DFT results

[rev-vdW-DF2 on r2SCAN+rVV10 geometries] single Fe atom on freestanding 1T-SnS2 monolayer with two S vacancies at nearest sites on opposite faces (remark: not checked against measurements; assumes that the spin changes freely): barrier to pass through the sheet from where it lands = 1.71 eV
[r2SCAN+rVV10] one W atom on free-standing single-layer 1H-MoS2 with 3 vacant S columns around one ring (remark: not checked against measurements; may not be converged; leaving the opening costs more): barrier to pass through the sheet from where it lands = 2.32 eV
[rev-vdW-DF2 on r2SCAN+rVV10 geometries] single Cs atom on freestanding 1H-MoS2 monolayer with an S divacancy formed by removing the top and bottom S atoms of one column (remark: not checked against measurements; assumes that the spin changes freely): barrier to pass through the sheet from where it lands = 8.78 eV
[rev-vdW-DF2 on r2SCAN+rVV10 geometries] one Ca atom on free-standing monolayer 1H-WSe2 with one W vacancy (remark: not checked against measurements; a trap on the path costs more to leave; from below, a trap on the path costs more to leave; assumes that the spin changes freely; leaving the opening costs more): barrier to pass through the sheet from where it lands (from above) = 0.57 eV, barrier to pass through the sheet from where it lands (from below) = 0.57 eV
[r2SCAN+rVV10] single Au adatom on suspended graphene containing a triple vacancy (remark: not checked against measurements; the atom falls into the opening, which then holds it; leaving the opening costs more): barrier to pass through the sheet from where it lands = 0.00 eV
[HSE06+rVV10 on r2SCAN+rVV10 geometries] one Ni atom on a free-standing octahedral (1T) HfS2 monolayer missing one S atom from its upper face (remark: not checked against measurements): barrier to pass through the sheet from where it lands (from above) = 1.68 eV, barrier to pass through the sheet from where it lands (from below) = 1.61 eV
[RPBE on r2SCAN+rVV10 geometries] one Mo atom on a free-standing InSe monolayer missing one Se atom from its upper face (remark: not checked against measurements; a trap on the path costs more to leave; from below, a trap on the path costs more to leave; the highest hop lies on one face, not in the crossing; leaving the opening costs more): barrier to pass through the sheet from where it lands (from above) = 1.02 eV, barrier to pass through the sheet from where it lands (from below) = 0.15 eV
[rev-vdW-DF2 on r2SCAN+rVV10 geometries] lone Hf atom on a substrate-free pristine 1T-TiS2 single layer (remark: not checked against measurements; a trap on the path costs more to leave): barrier to pass through the sheet from where it lands = 1.39 eV
[rev-vdW-DF2 on r2SCAN+rVV10 geometries] one Ru atom on free-standing monolayer 1H-MoS2 with one S vacancy in the upper face, at 4% biaxial tension (remark: not checked against measurements; from below, a trap on the path costs more to leave): barrier to pass through the sheet from where it lands (from above) = 2.26 eV, barrier to pass through the sheet from where it lands (from below) = 0.63 eV
[rev-vdW-DF2 on r2SCAN+rVV10 geometries] one Bi atom on free-standing monolayer 1T-HfSe2 with one Se vacancy in the upper face (remark: not checked against measurements; may not be converged): barrier to pass through the sheet from where it lands (from above) = 3.83 eV, barrier to pass through the sheet from where it lands (from below) = 1.60 eV
[rev-vdW-DF2 on r2SCAN+rVV10 geometries] one Ir atom adsorbed on a freestanding 1H-MoS2 monolayer bearing one upper-surface V_S, at 4% biaxial tension (remark: not checked against measurements; leaving the opening costs more): barrier to pass through the sheet from where it lands (from above) = 2.44 eV, barrier to pass through the sheet from where it lands (from below) = 2.44 eV
[RPBE on r2SCAN+rVV10 geometries] Mn adatom on a free-standing h-BN monolayer with a 21.8° 5-7 grain boundary with B-B bonds (remark: not checked against measurements; assumes that the spin changes freely): barrier to pass through the sheet from where it lands (from above) = 1.95 eV, barrier to pass through the sheet from where it lands (from below) = 1.83 eV